Computed values

compound; symmetry; system; theory; remark; surface energy per unit area [J/m²]
VCrH; Cm, No. 8; (010) facet, 4.3 Å film; DFT (PBE); doubtful; 2.77
Cu2InAlO4; C2/m; (010) surface, 6.1 Å film; MACE-MPA-0+D3(BJ) (machine-learned potential); -; 1.08
TaWSi4; C2/m, No. 12; (100) facet, 4.0 Å film; MACE-MPA-0 (machine-learned potential); -; 2.01
HfNi2Si2; I4/mmm, No. 139; (100) facet, 3.8 Å film; DFT (PBE); -; 2.02
TiPtSi; F-43m, No. 216; (110) facet, 6.3 Å film; DFT (PBE); -; 2.08
W2Mo3; C2/m; (100) surface, 19.2 Å film; DFT (PBEsol); -; 3.42
ZrTiGe2; Amm2; (010) surface, 7.7 Å film; DFT (PBE); -; 1.49
monoclinic WP2; -; (100) facet, 14.8 Å film; DFT (PBE); doubtful: it includes the strain energy of another functional's geometry; 1.52